1. Al2Mo3N6 (space group P63/mcm), element: N, hole: whole: r2SCAN, with a whole hole N K-edge E0 (first inflection, FCH) 397.9 eV, position of the lowest-energy peak in the nitrogen K-edge X-ray absorption spectrum calculated with a full 1s core hole 398.6 eV, cross-section σ at the first nitrogen K-edge NEXAFS peak with a full 1s hole 1.949 Mb, position of the most intense feature in the nitrogen K-edge spectrum calculated with a full 1s hole 398.6 eV